Calculated properties

With PET-MAD-S 1.6 (machine-learned potential), we obtain for AlGa3BN5 (#160) (remark: without LO-TO splitting) a top zone-centre optical mode of 1128 cm-1. With LDA, we obtain for ordered In0.25Al0.75P0.25Sb0.75 (#160) a calculated minimum direct band gap of 0.327 eV. Calculations on CdNbIr2 (P4/mmm) with RPA@r2SCAN yield a formation energy from the elements of -0.32 eV per atom. With MACE-MPA-0 (machine-learned potential), we obtain for PbMn3 (#99) (remark: doubtful) a cell volume per atom of 16.2 Å^3/atom. With MACE-MPA-0 (machine-learned potential), we obtain for ordered Ga0.25Al0.75As0.25P0.5Sb0.25 (#38) a shear modulus (VRH average) of 36.93 GPa, a modulus of elasticity (Hill average) of 95.42 GPa, a largest normal-mode wavenumber at the simulation cell's Brillouin-zone center of 385.0 cm-1, a ΔE_mix vs. Amm2 GaAl3As3Sb and Amm2 GaAl3P3Sb of -0.978 meV atom⁻¹, a VRH Poisson's ratio of 0.292 and an empirically estimated Vickers hardness of 5.576 GPa. Calculations on Ba8ZnCd3 (C2/m) with PET-MAD-S 1.6 (machine-learned potential) yield a transverse sound velocity vt of the polycrystalline aggregate of 1.427 km/s and a Debye temperature from elastic constants of 131.8 K. Calculations on Ni3IrLu2 (#166) with LDA yield an electronic density of states near the Fermi level (within about 0.2 eV) of 0.927 states/eV per atom. With PET-OMat-S (machine-learned potential), we obtain for MgTiCuZn (F-43m) (at 5 GPa) a lowest ω_opt(Γ) (< 0 if imaginary) of 136.4 cm-1. Calculations on MnTa5 (#123) with SevenNet-l3i5 (machine-learned potential) yield an elastic constant C44 of 30.78 GPa, a VRH Poisson's ratio of 0.421, a longitudinal sound velocity vl (polycrystalline) of 4.106 km/s, a transverse sound velocity vt of the polycrystalline aggregate of 1.520 km/s and a Debye temperature from elastic constants of 199.4 K. Calculations on Pd2Nb (#71) with HSE06 (remark: doubtful: it includes the strain energy of another functional's geometry) yield a formation energy from the elements of -0.54 eV per atom. Calculations on AlGa2As3 (#156) with PBEsol on HSE06 bands+SOC yield a 300 K electron mobility averaged over x, y and z of 5786 cm2/V·s, a μn (⊥ c, T = 300 K) of 6092 cm2/V·s, an electron mobility along the c axis at 300 K of 5175 cm2/V·s, a p-type carrier mobility at 300 K (orientational average) of 314.5 cm2/V·s, a basal-plane hole mobility at 300 K of 330.7 cm2/V·s and a μh,c (300 K) of 282.1 cm2/V·s. With PET-OMat-S+D3(BJ) (machine-learned potential), we obtain for In3GaSe3S (R3m) (at 2 GPa) a lowest ω_opt(Γ) (< 0 if imaginary) of 22.26 cm-1.